Simulation summary

DD-PBE0 on HSE06 geometries gives C on O's site next to Mg on Zr's site in monoclinic ZrO2 (space group P21/c) (charge +1, spin 1/2, on the O site with 3 Zr at a mean 2.09 Å, about C1 symmetry, nucleus: Zr with 6 O at 2.02 to 2.33 Å and 1 C at 2.36 Å, 2.36 Å from the atom with the most spin) (remark: this charge is never the stable one) a quadrupole coupling eQVzz/h of ⁹¹Zr of 35.3 MHz and a net spin on the atom (in its Voronoi cell) of 0.095 electrons.